DFT results

BeTe (110) covered by NbS
functional: r2SCAN with HSE06 band edges
remark: this method failed its lab check
Schottky barrier Φ_n: 1.91 eV
Schottky barrier Φ_p: 0.50 eV

Si (100) covered by α-FeSi2, with Be segregated at the interface
functional: r2SCAN with HSE06 band edges
remark: this method failed its lab check
Schottky barrier Φ_n: 0.71 eV
Schottky barrier Φ_p: 0.41 eV

VPd2 on 6H-SiC(000-1)
functional: r2SCAN with HSE06 band edges
remark: this method failed its lab check
Schottky barrier Φ_n: 1.05 eV
Schottky barrier Φ_p: 1.85 eV

GaN (11−20) (wurtzite structure) with a Bi (0001) overlayer
functional: r2SCAN+rVV10 with HSE06 band edges
Schottky barrier Φ_n: 1.25 eV